Calculated properties

[ωB97M-V without VV10//ωB97X-D3(BJ)] gaseous HCHO, name: formaldehyde (remark: not checked against measurements): mean static electronic polarizability = 2.64 Å³
[r2SCAN ΔSCF on HSE06 geometries] HfO2 film on the Ge(001) substrate, Hf atom (bonded to 6 O at 2.01 to 2.34 Å; 5.9 Å into the amorphous HfO2 from the interface) in a stack (remark: atoms' shifts narrowly missed their lab check; one small model of the interface; the frozen core made Hf's shifts 21% too large in test molecules): core-level Hf 4f binding-energy shift (relative to the mean line inside the amorphous HfO2) = 0.27 eV
[transition-state theory on ωB97M-V//r2SCAN+rVV10] H-covered 4H-SiC(11-20), reaction SiHCl(g) + H* → SiH2Cl* (insertion in a surface bond) at a surface Si atom, 1.07 nm² simulation cell (remark: not checked against measurements): log10 of the rate of crossing the barrier in s⁻¹ (from the gas at 1 Torr, per free site, 1100 °C) = 2.1, log10 of the rate of crossing the barrier in s⁻¹ (from the gas at 1 Torr, per free site, 1350 °C) = 2.1, log10 of the rate of crossing the barrier in s⁻¹ (from the gas at 1 Torr, per free site, 1600 °C) = 2.1, log10 of the rate constant of crossing the barrier in s⁻¹ (from the adsorbed state, 1100 °C) = 10.7, log10 of the rate constant of crossing the barrier in s⁻¹ (from the adsorbed state, 1350 °C) = 10.9, log10 of the rate constant of crossing the barrier in s⁻¹ (from the adsorbed state, 1600 °C) = 11.1
[r2SCAN+rVV10//rev-vdW-DF2] Ru(CH3NC(CH3)NCH2)(Me-amd)(CO)2 adsorbed on Ru(10-11), Me-amd: N,N'-dimethylacetamidinate (remark: the same calculation in rev-vdW-DF2 missed its lab check): formation energy (against Ru(s), CH4(g), NH3(g), H2O(g) and H2(g)) = 8.85 eV
[ωB97M(2)//PBE0-D3(BJ)] the gas-phase reaction Ti(N(CH3)2)2Cl2 → TiH(N(CH3)2)Cl2 + CH3NCH2 (remark: not checked against measurements): reaction enthalpy at 298 K = 228.0 kJ/mol
[PBEsol ΔSCF on r2SCAN+rVV10 geometries] amorphous HfO2 with 6.7 OH per nm², surface O atom (bonded to H and Hf, and to Al of the adsorbate; donating an H bond to O; 0.1 Å below the adsorbate-free surface's top heavy atom) beside the adsorbed product of the step O-H* + AlEt3 → O-AlEt2* + C2H6, coverage 0.84 per nm² (remark: its lab check passed, but had no case like this; one small patch, and a learned potential made the glass; the product may have lower forms): core-level O 1s binding energy (from the vacuum level of the adsorbate-free surface, calibrated to one measured line) = 536.08 eV, core-level O 1s binding-energy shift (relative to the substrate's own line) = 1.57 eV
[HSE06-D3(BJ)//r2SCAN+rVV10] amorphous Si3N4 film surface with NH2 and NH site densities of 4.3 and 4.3 nm⁻², respectively, reaction N-H* + Ru(EtCp)(dmpd) → N-Ru(dmpd)* + EtCpH (Ru(EtCp)(dmpd) = (2,4-dimethylpentadienyl)(ethylcyclopentadienyl)ruthenium), 1.16 nm² periodic slab model (remark: not checked against measurements; its edge-sharing tetrahedra may be unusually reactive; one patch of a glass that a learned potential made; the slab has a lower form): reaction energy (from the separated reactants to the adsorbed products) = 0.72 eV, reaction energy (from the separated reactants to the separated products) = 1.48 eV, desorption energy of the gaseous product = 0.76 eV
[RPBE//rev-vdW-DF2] H/CoSi(100) adlayer system with atomic H on the mixed Co/Si termination, periodic surface cell of 1.17 square nanometres (remark: not checked against measurements; the surface itself rearranges): mean formation energy per adsorbate (23.9 per nm², against H2(g)) = 0.12 eV